Crystal & Symmetry & Case & Method & Remark & Highest-frequency Γ mode without LO–TO splitting [cm⁻¹] \\
\hline
Ca$_2$Sn$_2$SbP & P4mm & - & DFT-PBEsol & without LO-TO splitting & 325 \\
Ta$_3$MoCo$_2$ & Fmm2 & - & DFT-PBEsol & without LO-TO splitting & 348 \\
ZrGe & Cmcm & (001) biaxial strain, ε = +1.5% & DFT-r2SCAN & without LO-TO splitting & 246 \\
TlIO$_3$ & R3m & - & DFT-r2SCAN & without LO-TO splitting & 748 \\